Within MACE-MPA-0 (machine-learned potential), a neutral Rb-site vacancy in RbNaO in P4/nmm (24-atom cell, from the pure elements) is found to have a ΔE<sub>f</sub> of 0.2 eV.
Within PET-MAD-S 1.6 (machine-learned potential), a neutral Se-site vacancy (site 3 of 4) in Cd<sub>3</sub>SSe<sub>2</sub> in P3m1 (36-atom cell, from the pure elements) is found to have a ΔE<sub>f</sub> of 3.1 eV.
A neutral C antisite on the N site (site 1 of 3) in Nb<sub>5</sub>MoC<sub>3</sub>N<sub>3</sub> in P3m1 (48-atom cell, from the pure elements) was studied in GAM (remark: doubtful: it includes the strain energy of another functional's geometry), where its ΔE<sub>f</sub> equals 1.3 eV.
Within GGA-PBEsol, a neutral H interstitial in RbMgIrCl6 in P312 (27-atom cell, from the pure elements) is found to have a ΔE<sub>f</sub> of 1.0 eV.